Computed values

Formula, Symmetry, Case, Method, Ionisation energy [eV]
Rb2TeAt6(101), No. 87, film thickness 6.7 Å, PBEsol, 5.33
SrAc2S2H4, I4/mmm, "(100) surface, 6.2 Å film", PBEsol, 3.35
Ga4AlAsSb4, Cm, "(010) surface, 8.5 Å film", LDA, 4.78
ordered Ba0.8Ca0.2Te, -, "thin (11-20)-oriented layer, thickness ≈ 10 Å, indexed as {110} in the underlying cubic cell, Sr substituted for the outermost Ba", HSE06, 4.79